Within r2SCAN, HfNbV2C4 (Pmm2, no. 25) (in the HfNbTi2C4 lattice) is found to have a density of states within about 0.2 eV of the Fermi level of 0.429 states/eV per atom. Within PBEsol, LuCuAl (P6_3/mmc, no. 194) is found to have a density of states within about 0.2 eV of the Fermi level of 0.576 states/eV per atom, a Drude plasma energy (mean over directions) of 5.623 eV, a Drude plasma energy (in the basal plane) of 4.868 eV, a Drude plasma energy (along c) of 6.888 eV, a resistivity times mean free path, ρλ (mean over directions) of 10.25 10⁻¹⁶ Ω m² and a resistivity times mean free path, ρλ (in the basal plane) of 13.77 10⁻¹⁶ Ω m². Mg2NiCu (Fm-3m) was studied in LDA, where its density of states within about 0.2 eV of the Fermi level equals 0.401 states/eV per atom and its mean Fermi velocity equals 8.169 10⁵ m/s. Within r2SCAN, W2Ru3Ir3 (P-6m2, no. 187) is found to have a density of states within about 0.2 eV of the Fermi level of 0.442 states/eV per atom. Within vdW-DF-cx, YPd2Al (P6_3/mmc, no. 194) (applied [11-20]–[1-100] shear of +3.38%) is found to have a density of states within about 0.2 eV of the Fermi level of 0.548 states/eV per atom, an energy relative to the unstrained cell of 2.496 meV/atom and a shear stress of 1.309 GPa. Rb2HgBi (Cmcm) was studied in r2SCAN, where its density of states within about 0.2 eV of the Fermi level equals 0.530 states/eV per atom. Ag2Sb (Fm-3m) was studied in AM05, where its density of states within about 0.2 eV of the Fermi level equals 0.388 states/eV per atom and its mean Fermi velocity equals 8.936 10⁵ m/s. Y2AuPd (Fm-3m, no. 225) (in the Y2RhPd lattice) was studied in r2SCAN, where its density of states within about 0.2 eV of the Fermi level equals 0.612 states/eV per atom, its mean Fermi velocity equals 6.190 10⁵ m/s, its Drude plasma energy (mean over directions) equals 6.359 eV and its resistivity times mean free path, ρλ (mean over directions) equals 8.874 10⁻¹⁶ Ω m². PdNiGe2Si2 (R-3m, no. 166) was studied in PBEsol, where its density of states within about 0.2 eV of the Fermi level equals 0.352 states/eV per atom, its shear modulus (Hill average) equals 24.36 GPa, its Young's modulus (Hill average) equals 68.89 GPa, its elastic constant C11 equals 170.7 GPa, its elastic constant C12 equals 117.4 GPa and its elastic constant C13 equals 112.2 GPa. Within r2SCAN, In2AlP2Bi (P-3m1, no. 164) is found to have a density of states within about 0.2 eV of the Fermi level of 0.332 states/eV per atom. NiPt3 (Pm-3m, no. 221) (in the TaPt3 lattice) was studied in PBEsol, where its density of states within about 0.2 eV of the Fermi level equals 1.773 states/eV per atom, its mean Fermi velocity equals 2.708 10⁵ m/s and its largest spin moment on one atom equals 0.829 μB. Within SCAN+rVV10, 211 MAX phase Ta2AlC is found to have a density of states within about 0.2 eV of the Fermi level of 0.316 states/eV per atom. Cu2In (P4/nmm, no. 129) was studied in PBEsol+SOC, where its density of states within about 0.2 eV of the Fermi level equals 0.378 states/eV per atom. TiNbSi3C5 (P3m1, no. 156) was studied in v2-sregTM, where its density of states within about 0.2 eV of the Fermi level equals 0.419 states/eV per atom. LaRu2In2C (P4/mmm, no. 123) was studied in r2SCAN, where its density of states within about 0.2 eV of the Fermi level equals 0.542 states/eV per atom. Mg3Ir2RhSn3 (P-62m, no. 189) (in the Mg3Ir2RhGa3 lattice) was studied in r2SCAN, where its density of states within about 0.2 eV of the Fermi level equals 0.359 states/eV per atom. Within PBEsol, Ti2V2W3 (R-3m) is found to have a density of states within about 0.2 eV of the Fermi level of 1.395 states/eV per atom, a shear modulus (Hill average) of 68.39 GPa, a Young's modulus (Hill average) of 185.9 GPa, an elastic constant C11 of 307.2 GPa, an elastic constant C12 of 170.1 GPa and an elastic constant C13 of 179.9 GPa. TaWN2 (Cmc2_1, no. 36) was studied in r2SCAN, where its density of states within about 0.2 eV of the Fermi level equals 0.424 states/eV per atom. Within PBEsol, Ta2Ti3Ge (R-3m, no. 166) is found to have a density of states within about 0.2 eV of the Fermi level of 1.203 states/eV per atom, a shear modulus (Hill average) of 46.71 GPa, a Young's modulus (Hill average) of 127.3 GPa, an elastic constant C11 of 183.1 GPa, an elastic constant C12 of 134.1 GPa and an elastic constant C13 of 119.8 GPa. Within HSE06, Cu (Fm-3m) is found to have a density of states within about 0.2 eV of the Fermi level of 0.223 states/eV per atom and a mean Fermi velocity of 14.84 10⁵ m/s. Within revTPSS, B1 InP (uniaxial strain ∥ [111]: -2.25%) is found to have a density of states within about 0.2 eV of the Fermi level of 0.515 states/eV per atom, a mean Fermi velocity of 7.130 10⁵ m/s, an energy relative to the unstrained cell of 2.885 meV/atom and a uniaxial stress, positive in tension of -1.737 GPa. Within HSE06, CaZrCu2 (P4/mmm, no. 123) (in the CaZrIr2 lattice) is found to have a density of states within about 0.2 eV of the Fermi level of 0.690 states/eV per atom. Nb2Ru2CN (Pm, no. 6) was studied in HISS, where its density of states within about 0.2 eV of the Fermi level equals 0.324 states/eV per atom. Sn2Si3 (Cm) (on the lattice of Ge2Si3) was studied in r2SCAN, where its density of states within about 0.2 eV of the Fermi level equals 0.068 states/eV per atom.